Calculated properties

| Formula | Symmetry | System | Functional | Remark | Result |
|---|---|---|---|---|---|
| ZnGaAlS4 | I-4 | Cd substituting for Zn, 1 in 5 | HISS | - | calculated maximum gap around the Fermi energy 4.635 eV; calculated E_LUMO − E_HOMO 4.635 eV |
| Fr2NaFeCl6 | Fm-3m | (110) surface, 7.3 Å film | HSE06 | - | calculated band-gap energy 3.27 eV |
| NbPd14Au | P4/mmm | neutral Au-on-Pd antisite (site 2 of 5), 32-atom cell | r2SCAN | - | average outward displacement of the defect's nearest neighbors 0.018 Å; largest displacement of a host atom 0.022 Å |
| Hf3Ti2Se10 | C2/m | - | rVV10 | without LO-TO splitting | maximum zone-center phonon frequency (no LO-TO splitting) 271 1/cm |
| Sr5N2Se2 | C2/m | - | PET-MAD-S 1.6 (machine-learned potential) | - | cell volume per atom 26.5 Å³/atom |
| NbIrIn | P-62m | - | r²SCAN+D3(BJ)+SOC | - | density of states N(E) averaged over approximately E_F ± 0.2 eV 0.413 states/eV per atom |
| CaGa2Al | Pnma | neutral antisite Ga on the Al sublattice (GaAl), 32-atom cell, from the pure elements | PET-OMAD-S (machine-learned potential) | - | formation energy E_f -0.11 eV |
| Sc2MoAl3 | R-3m | Nb-on-Sc substitution (NbSc), 1 in 16 | r²SCAN+D3(BJ)-ATM | - | substitution energy E_sub 0.67 eV |
| Al3B3P4As2 | Cm | - | HSE06 | - | lattice parameter a 18.95 Å; unit-cell parameter b 3.567 Å; c lattice constant 6.221 Å |
| Ca4Mg6Zn3In | P1 | - | HSE06 | - | density of states N(E) averaged over approximately E_F ± 0.4 eV 0.443 states/eV per atom; alloy formation enthalpy from the C2/m parent compounds Ca2Mg3Zn2 and Ca2Mg3In2 1.836 meV per atom |
| CsLiTeCl6(11-20) | P312 | 9.9 Å film | HSE03 | - | ionisation energy 6.95 eV |
| Na3GaI4 | I4/mmm | - | HSE12 | - | calculated smallest valence-to-conduction band gap at the same k-point 2.959 eV; direction-averaged hole mass m_h (harmonic mean) 0.340 m₀ |